DFT results

We ran optB88-vdW//rev-vdW-DF2 on the dissociation of COOH* into CO2* and H* on the Si-terminated HfSi(210) surface (lattice parameters b < c < a) (remark: the same calculation in rev-vdW-DF2 missed its lab check) and found that its forward barrier Ea,fwd, referenced to the adsorbed reactant is 0.54 eV.
When CHNH2* dissociating to CHNH* + H* on Al/Cu-terminated θ-CuAl2(101) is calculated with optB88-vdW//rev-vdW-DF2 (remark: the same calculation in rev-vdW-DF2 missed its lab check), the forward barrier Ea,fwd, referenced to the adsorbed reactant is 1.06 eV.
When Ti(CH3)Cl3* → Ti(CH2)Cl3* + H* on Si-terminated C54-TiSi2(111) with preadsorbed N(CH3)2 at 3.7 nm⁻² (surface cell area 1.36 nm²) is calculated with rev-vdW-DF2 (remark: this method missed its lab check on clean surfaces' barriers; the barrier may be far too high, as the path may not begin at the reactant's lowest pose), the forward barrier Ea,fwd, referenced to the adsorbed reactant is 1.34 eV and the TS energy vs. gas-phase reactant is 0.79 eV.
We ran r²SCAN+rVV10//rev-vdW-DF2 on the reaction Co(CH2CHCH2)(CO)3* → Co(CH2CHCH2)(CO)2* + CO* on Co/Si-terminated CoSi(100) precovered with 6.4 Cl per nm² (1.56 nm² cell) (remark: the same calculation in rev-vdW-DF2 missed its lab check on clean surfaces' barriers; the surface itself rearranges; the energy of spin polarization is rev-vdW-DF2's; the layer rearranges into a higher form than its reference, and a lower one may exist; the barrier may be too high, as the path starts above the reactants' lowest state; the saddle has no imaginary mode on a rigid slab; the slab's lower magnetic state isn't used) and found that its forward barrier Ea,fwd, referenced to the adsorbed reactant is 1.10 eV.